Simulation summary

Formula	Space group	Case	Functional	Result
TiNb<sub>3</sub>C<sub>2</sub>Ge<sub>2</sub>(11-20) surface	P3m1	4.7 Å thick film	DFT-PBEsol	WF 3.85 eV
chalcopyrite AgInS2	I-42d	Ir substituting for Ag, 1 in 8	DFT-HSE06	calculated HOMO-LUMO gap 0.000 eV